Calculations on the (100) surface of Li₃ClI₂ in Imm2, No. 44 (6.4 Å thick film) with PET-OMat-S (machine-learned potential) yield a surface energy per unit area of 0.1 J/m^2. Calculations on the (100) surface of Hf₄RuRh₃ in I4/mmm, No. 139 (9.0 Å thick film) with PBEsol yield a surface energy per unit area of 1.8 J/m^2. With LDA, we obtain for the (010) surface of BiSeI in Pnma, No. 62 (8.5 Å thick film) (remark: doubtful: it includes the strain energy of another functional's geometry) a surface energy per unit area of 0.4 J/m^2. Calculations on the (112̄0) surface of VMo₂CrN₄ in P3m1, No. 156 (4.2 Å thick film) with LDA (remark: doubtful: it includes the strain energy of another functional's geometry) yield a surface energy per unit area of 3.2 J/m^2. With HSE06, we obtain for Ba incorporated on the K sublattice (Ba_K) in KNa₂CrO₄ in I4̄2m, No. 121 (on 1 of 4 sublattice sites) a total magnetization of the cell of 5 μ_B and a maximum spin magnetic moment on a single atom of 1.457 μ_B. With HSE06, we obtain for the (100) surface of Au₈Ag₃ in C2/m, No. 12 (8.8 Å thick film) a computed band-gap energy of 0.0 eV. With vdW-DF2, we obtain for a neutral Ga vacancy (V_Ga) in Sc₂AgGa in P4/mmm, No. 123 (32-atom supercell, elemental reference states) (remark: doubtful: it includes the strain energy of another functional's geometry) a ΔEf of 1.3 eV. With r²SCAN, we obtain for Li₄LaSb₃O₈ in I4mm, No. 107 (remark: doubtful: the cell and its end members may not have kept one structure) an alloy formation enthalpy from the P4/nmm parent compounds LiLaO₂ and LiSbO₂ of 23.70 meV atom⁻¹. Calculations on the (110) surface of NbAuAl in I4mm, No. 107 (8.4 Å thick film) with PBEsol yield a surface energy per unit area of 1.7 J/m^2. Calculations on the (100) surface of UAsS in P4/nmm, No. 129 (5.7 Å thick film) with PBEsol yield an average DOS within approximately ±0.2 eV of the Fermi level of 2.001 states/eV per atom, a spin polarization P close to the Fermi level of 83.46 % and a maximum spin magnetic moment on a single atom of 1.925 μ_B. With PBEsol, we obtain for Si incorporated on the Al sublattice (Si_Al) in TiMo₆Al in Pm3̄, No. 200 (on 1 of 4 sublattice sites) a substitution energy E_sub of -0.4 eV. Calculations on a neutral Sn vacancy (V_Sn) in RbSnBi in P6₃mc, No. 186 (24-atom supercell, elemental reference states) with HSE06 (remark: doubtful: it includes the strain energy of another functional's geometry) yield a ΔEf of 1.5 eV. With HSE06, we obtain for the (100) surface of Ta2WTiC4 in I-4m2 (6.6 Å film) (remark: doubtful: it includes the strain energy of another functional's geometry) a surface energy per unit area of 1.6 J/m^2. Calculations on the (100) surface of K₂AgVSe₄ in Fddd, No. 70 (4.4 Å thick film) with r²SCAN yield an IP of 4.2 eV. With r2SCAN+D3(BJ)-ATM, we obtain for Ge incorporated on the Al sublattice (Ge_Al) (site 2 of 2) in Zn₃Al₂Sn₃N₈ in P4̄, No. 81 (on 1 of 4 sublattice sites) a computed largest energy gap near the Fermi level of 0.900 eV and a computed gap between the highest occupied and lowest unoccupied levels of 0.000 eV. Calculations on the (110) surface of MoRh2Zn in P4/mmm (5.9 Å film) with TM (remark: doubtful: it includes the strain energy of another functional's geometry) yield a surface energy per unit area of 2.9 J/m^2. With r2SCAN+D3(BJ), we obtain for neutral Sn on the S site (Sn_S) (site 2 of 5) in ordered HfSnS₂.₅Se₁.₅ in Pm, No. 6 (24-atom supercell, elemental reference states) (remark: doubtful: the cells may differ in a second way, such as a distortion that only some of them made, so their differences needn't come from the stated change) a ΔEf of 4.2 eV. Calculations on FeRh₄Si₂ in R3̄m, No. 166 with r²SCAN yield an atomic volume of 14 Å³/atom. With r²SCAN, we obtain for Mo incorporated on the W sublattice (Mo_W) (site 1 of 2) in Sr₃WO₆ in R3̄, No. 148 (on 1 of 4 sublattice sites) a length of lattice vector a of 9.851 angstrom, a c of 11.49 angstrom, a ⟨d⟩ from the doped site to its 6 NNs of 1.935 angstrom and a per-atom volume change ΔV/V0 of -0.158 %. Calculations on Mg₆VFeO₈ in P4/mmm, No. 123 with r²SCAN yield a length of lattice vector a of 4.220 angstrom and a c of 8.549 angstrom. With PBEsol, we obtain for a (101) slab of Co₃Ni₂Al₅ (film thickness ~11 Å, {510}-oriented with respect to the parent cubic axes, In in place of the outermost Al) a total magnetic moment per atom of 0.1 Bohr magnetons per atom. With HSE06, we obtain for neutral interstitial Cu (Cuᵢ) in Ge₇S₂Se₂Te₃ in Cm, No. 8 (56-atom supercell, elemental reference states) (remark: doubtful: it includes the strain energy of another functional's geometry) a ΔEf of 1.6 eV. Calculations on Sr₂AgZn in P4/mmm, No. 123 with SevenNet-l3i5 (machine-learned potential) yield a formation enthalpy of -0.2 eV/atom. With PBEsol, we obtain for Si substituting for Ga (next to 11 Co and 1 Ga) in Co13Ga3 in Amm2 (1 in 6) a substitution energy E_sub of -0.9 eV.